Computed values

We ran r²SCAN+rVV10 on the (100) face of Ge1 S1 Se1 (space group No. 14) (SeS-terminated, with Ge beneath, from the bulk band edges) and found that its electron affinity is 4.24 eV.

We ran r2SCAN meta-GGA on the (001) face of Ag1 Al6 Sr1 (space group No. 123) (Sr-terminated, with Al beneath) and found that its work function is 2.24 eV.

We ran r²SCAN+rVV10 with HSE06 band edges on Hg_Al in Ag1 Al1 Hg2 Te4 (space group No. 121) and found that its unpaired electrons (charge 0) is 1 and its unpaired electrons (charge -1) is 0.00.

When a random alloy of Pb0.743Ba0.257Te (space group Fm-3m) is calculated with r²SCAN+rVV10, the mean nearest neighbour distances (Pb–Te) is 3.29 Å and the mean nearest neighbour distances (Ba–Te) is 3.42 Å.

When Sr on Cu's site in SrCu2O2 (space group I41/amd) is calculated with r²SCAN with HSE06 band edges (remark: further charges may be stable), the transition level above valence band (+1/-1) is 2.82 eV and the transition level below conduction band (+1/-1) is 0.37 eV.

We ran r2SCAN meta-GGA on a dilute Ga solute in Co1 Pt3 (space group No. 221) (remark: it replaces Co; with a chemical potential of -0.44 eV for the replaced atom) and found that its heat of solution from its element is -1.53 eV.

When the V_Si–Sn_Si pair in diamond cubic Si (space group No. 227) is calculated with HSE06 hybrid DFT, the binding energy (positive if they attract) (Fermi level at the valence band's top) is 1.22 eV, the binding energy (positive if they attract) (Fermi level at mid-gap) is 1.24 eV and the binding energy (positive if they attract) (between neutral defects) is 1.24 eV.

When Li_Zn in spinel ZnSc2O4 (in the growth that favours it most) is calculated with r²SCAN with HSE06 band edges, the formation energy with Fermi level in mid gap is 0.26 eV.

We ran r2SCAN meta-GGA on the (0001) face of O9 Si3 Sr1 Ti1 (space group No. 188) (terminated by half a layer of SrTi, with 3 O beneath) and found that its filled surface states above valence top is 0.67 eV, its empty surface states below conduction bottom is 2.26 eV and its tensile surface stress averaged over directions is -2.6 N/m.

We ran r²SCAN with HSE06 band edges on N on O's site in CaO2 (space group C2/c) (in equilibrium with the phases into which the crystal would decompose) and found that its formation energy with Fermi level at valence band top (charge +1) is 2.26 eV, its formation energy with Fermi level at valence band top (charge 0) is 3.58 eV and its formation energy with Fermi level at valence band top (charge -1) is 6.55 eV.

When the (001) surface of CsNb(PO4)2 (space group C2/m) (ending in half a plane of Cs over O) is calculated with r2SCAN meta-GGA, the tensile surface stress averaged over directions is -0.3 N/m.

We ran HSE06 hybrid DFT on the (001) face of X2-Er2SiO5 (space group No. 15) (Er-terminated, with O, O, O, Er and 2 O beneath, from the bulk band edges) (remark: 4f levels left out) and found that its ionization energy is 6.79 eV.

We ran r²SCAN with HSE06 band edges on Sb_Sn in Mg1 N2 Sn1 (space group No. 33) and found that its transition level above valence band (+1/0) is 2.24 eV and its transition level below conduction band (+1/0) is 0.03 eV.

When a self-trapped hole in Cu3 S8 Ta2 Tl3 (space group No. 5) is calculated with r²SCAN+rVV10 (remark: no self-trapped carrier was found), the trapping energy is 0.00 eV.

We ran r2SCAN meta-GGA on the (001) face of Mo1 Nb15 O41 (space group No. 5) (O-terminated, with NbO, O, Nb, O, O, O, Nb, O, O, NbO, O, O, Nb, O, O, NbO, O, O, Nb, O, O, NbO, O, O, Nb, O, O, O, Nb, O, O, NbO, O, O, Nb and 2 O beneath and, on the other side, O-terminated, with O, Nb and O beneath) and found that its mean surface energy is 0.85 J/m² and its mean tensile surface stress averaged over directions is 0.6 N/m.

When V_S in Cu1 La1 S1 Te1 (space group No. 14) is calculated with r²SCAN with HSE06 band edges (remark: further charges may be stable), the zero phonon line (hole capture at charge +1) is 0.55 eV, the relaxation energy (hole capture at charge +1) is 0.28 eV, the mean phonon energy (hole capture at charge +1) is 14 meV, the lower bound on the Huang Rhys factor (hole capture at charge +1) is 20.9 and the classical barrier to nonradiative capture (hole capture at charge +1) is 0.06 eV.